With vdW-DF-cx, we obtain for Hf₃Ni₂Ga (space group P4/mmm, #123) (remark: doubtful: it includes the strain energy of another functional's geometry) a formation energy per atom of -0.43 eV per atom. With HISS, we obtain for alpha-SnS (space group Pnma) (+2% uniaxial strain along [001]) a computed electronic band gap of 1.56 eV. In the lab, unstrained SnS (herzenbergite, Pnma) shows a band gap of 1.1 eV (indirect). Calculations on Ta₃Fe (space group P4/mmm, #123) with PBEsol+SOC yield a density of states N(E) averaged over approximately E_F ± 0.2 eV of 0.694 states/eV per atom, a maximum local spin moment of 0.903 μ_B and a maximum on-site orbital magnetic moment (absolute value) of 0.049 μ_B. With DFT (PBEsol), we obtain for Li2PbF6 (space group P-31m) a computed electronic band gap of 3.13 eV. Calculations on TlSe-type InGaTe2 (space group I4/mcm) with DFT-LDA (remark: doubtful) yield a minimum optical phonon frequency ω_min at the Γ point (imaginary modes negative) of -47.93 cm⁻¹. With DFT (PBEsol), we obtain for Mg2LaYNi4Ga4 (space group C2/m) a mean atomic volume of 16.9 Å^3/atom. With HSE06 hybrid DFT, we obtain for ordered PbS₀.₅Te₀.₅ (space group I4̄2d, #122) a computed minimum direct band gap of 1.041 eV. With OFR2, we obtain for LaPt₂AgSi₂ (space group P3̄m1, #164) a density of states N(E) averaged over approximately E_F ± 0.2 eV of 0.531 states/eV per atom.